DFT results

At the r²SCAN+SOC level, the (110) surface of V2AuS4 (space group Imm2) (15.3 Å film) shows a work function of 4.97 eV.
According to r2SCAN, a (111)-oriented surface of bcc Na (14.5 Å film) (remark: doubtful) has a density of states within about 0.2 eV of the Fermi level of 0.634 states/eV per atom.
According to optB88-vdW, CaW2B6 (space group Immm) has a density of states within about 0.4 eV of the Fermi level of 0.282 states/eV per atom.
At the v2-sregTM level, a neutral molybdenum vacancy defect (site 2 of 2) in ZrMoN2 (space group R-3) (48-atom cell) (remark: doubtful: a reported test of magnetic order or of stability may not show what is said of it) shows a density of states within about 0.4 eV of the Fermi level of 0.332 states/eV per atom.
At the optB88-vdW level, a neutral Zn vacancy in Zn2BiSbO6 (space group R-3) (40-atom cell, from the pure elements) (remark: doubtful: it includes the strain energy of another functional's geometry) shows a defect formation energy of 4.41 eV.
At the r²SCAN-L level, a (110)-oriented surface of Sc3Ru2Cu (space group P4/mmm) (9.1 Å film) shows a calculated band gap of 0.00 eV.
At the PBEsol level, Ca6O5F (space group C2/m) shows a volume of 13.6 Å³ per atom.
According to PET-OMat-S (machine-learned potential), a neutral N vacancy in Ca3FeN3 (space group P63/m) (28-atom cell, from the pure elements) has a defect formation energy of 2.23 eV.
At the r2SCAN level, Ca3SnO (space group P4/mmm) shows an energy of formation of -1.81 eV per atom.
At the HSE06+D3 level, a freestanding sheet of In2TeS (space group R3m) (1 layer) shows a calculated smallest direct gap of 1.626 eV.
At the HSE03+SOC level, a (100)-oriented surface of MgPt2Al (space group I4/mmm) (8.2 Å film) (remark: doubtful: it includes the strain energy of another functional's geometry) shows a surface energy of 1.50 J/m².
At the HSE12 level, Ge substituting for As in BaZrAs2O8 (space group P-3) (1 in 6) shows a calculated widest gap near the Fermi level of 4.482 eV, a calculated gap between filled and empty levels of 2.082 eV, a net spin moment of the cell of 1 μB and a largest spin moment on one atom of 0.718 μB.
At the HSE06 level, MgHg2Zn3Te6 (space group P3m1) shows a calculated widest gap near the Fermi level of 1.133 eV and a calculated gap between filled and empty levels of 1.133 eV.
At the MACE-MPA-0 (machine-learned potential) level, Fe3CoNi12 (space group P4/mmm) shows a bulk modulus of 213 GPa.
According to r2SCAN, the (11-20) surface of RbHgTlCl6 (space group P312) (13.6 Å film) has an ionization potential of 7.74 eV.
According to PBEsol+DMFT, a (101)-oriented surface of Mn2Co4Ga2C (space group I4/mmm) (8.4 Å film) has a largest lasting moment of a d shell in the paramagnet of 3.313 μB and a largest instantaneous moment of a d shell of 3.521 μB.